Computed values

AgSn2Bi (space group P2_1/m), (001) slab, 11.1 Å film; DFT (r2SCAN); calculated Eg: 0.00 eV
HfPd3Te7Se (space group P3m1), Ni substituting for Pd (site 3 of 3), 1 in 9; r2SCAN+rVV10; substitution energy: 0.25 eV